Computed values

- CuInSiTe4 (001) (I-4), terminated by a half-occupied layer of Si over 2 Te, from the bulk band edges: r2SCAN+rVV10 ionization energy 5.2 eV
- BaCaF6Mg (10-11) (P-31c), terminated by F over F and Ca, from the bulk band edges: hybrid DFT (HSE06) ionization energy 9.3 eV
- PtP2O6F2 (P-3), (0001) surface, ending in F over P, from the bulk band edges: r2SCAN+rVV10 ionization energy 8.0 eV
- C2NiO4 (001) (P21/c), terminated by O over O and C, from the bulk band edges: hybrid DFT (HSE06) ionization energy 8.8 eV
- Bi6SeO12 (R-3), (21-34) surface, ending in 2 O over 3 O, from the bulk band edges: DFT (r2SCAN) ionization energy 5.7 eV
- cuprorivaite (CaCuO10Si4), (001) face, terminated by a half-occupied layer of Ca over CuO4, from the bulk band edges: hybrid DFT (HSE06) ionization energy 6.0 eV
- AgCuHgSiS4 (I-4), (112) surface, ending in S over 2 S, from the bulk band edges: DFT (r2SCAN) ionization energy 5.7 eV
- BaPtF6 (R-3m), (11-20) surface, ending in 2 F over BaPtF2, from the bulk band edges: hybrid DFT (HSE06) ionization energy 9.3 eV
- Gd5O24Y11 (001) (P1), terminated by O over YO, O and Y2O, from the bulk band edges: DFT (r2SCAN) ionization energy 5.1 eV
- GaInN2 (110) (I-42d), terminated by N over InGa, from the bulk band edges: hybrid DFT (HSE06) ionization energy 6.0 eV
- OsBr4 (Pbca), (011) surface, ending in Br over Br, OsBr3 and OsBr3, from the bulk band edges: r2SCAN+rVV10 ionization energy 6.1 eV
- Ba3Y2Cu2PtO10 (C2/m), (001) surface, ending in half a plane of O over O, from the bulk band edges: DFT (r2SCAN) ionization energy 5.1 eV
- Cs2F6Tc (01-11) (P-3m1), terminated by 2 F over F, from the bulk band edges: DFT (r2SCAN) ionization energy 6.3 eV
- As2Cd (100) (I4122), terminated by As over 2 Cd, from the bulk band edges: hybrid DFT (HSE06) ionization energy 5.5 eV
- As2Se3 (101) (Pnma), terminated by Se over Se, from the bulk band edges: hybrid DFT (HSE06) ionization energy 5.9 eV
- AlCaO5Ta (001) (C2/c), terminated by a half-occupied layer of CaAlO over O, from the bulk band edges: DFT (r2SCAN) ionization energy 7.0 eV